Computed values

With DFT-HSE06, we obtain for the Mg–Ta complex (Mg_Hf–Ta_Hf) in monoclinic HfO₂ (charge -2, spin 1/2, about C1 symmetry, nucleus: Hf with 7 O at 2.05 to 2.24 Å, 3.43 Å from the atom with the most spin) (remark: hardly checked against measurements for such a metal; the isotropic part lacks core polarization) an isotropic ¹⁷⁷Hf hyperfine coupling a of 20.1 MHz and an axial ¹⁷⁷Hf hyperfine coupling b (A∥ = a + 2b) of -0.34 MHz.